[WF₇(OH)]2− in water, dodecahedral, singlet by B3LYP-D4/C-PCM with no outer waters -> O–H bond length of the H with the most positive partial charge 0.972 Å, zero-point energy 77.2 kJ mol⁻¹, tungsten coordination number (CN) 8
aqueous [Cu(C3H10N2)(H2O)]⁺, distorted trigonal planar, singlet, ligand bound by 2 amine N; ligand, in any protonation state: 1,3-diaminopropane by B3LYP-D4/C-PCM with no outer waters -> O–H bond length of the H with the most positive partial charge 0.971 Å, zero-point energy 437.5 kJ mol⁻¹, copper coordination number (CN) 3
aqueous [Ga(C₆H₄O₂)₂(H₂O)]⁻ ion, trigonal bipyramidal, singlet, ligand bound by 4 phenolic O; ligand, in any protonation state: catecholate by B3LYP-D4/C-PCM with no outer waters -> O–H bond length of the H with the most positive partial charge 0.973 Å, zero-point energy 521.8 kJ mol⁻¹, gallium coordination number (CN) 5
[Ni(C₂H₆NO)(H₂O)₄]⁺ in aqueous solution, octahedral, triplet, ligand bound by 1 alcohol O and 1 amine N; ligand, in any protonation state: ethanolamine by B3LYP-D4/C-PCM with no outer waters -> O–H bond length of the H with the most positive partial charge 0.971 Å, zero-point energy 488.0 kJ mol⁻¹, nickel coordination number (CN) 6